TiGe2N4 (P63/mmc, #194), spin-restricted
functional: r2SCAN
mean atomic volume: 11.5 A^3/atom

Sr3RuO5 (P4/mbm, #127)
functional: r2SCAN
mean atomic volume: 14.6 A^3/atom

Y2ZnGeO6 (Fddd)
functional: r2SCAN
mean atomic volume: 12.4 A^3/atom

Cs3Au3Bi2 (Ibam, #72)
functional: r2SCAN
mean atomic volume: 42.3 A^3/atom

ZnGaGeN3 (Pna21)
functional: r2SCAN
mean atomic volume: 11.3 A^3/atom

Sc2WO5 (Pnnm, #58)
functional: r2SCAN
mean atomic volume: 12.7 A^3/atom

Sr3Y2P4 (C2/m, #12)
functional: r2SCAN
mean atomic volume: 27.9 A^3/atom

BaMnSbSe4 (P21/c, #14)
functional: r2SCAN
mean atomic volume: 28.6 A^3/atom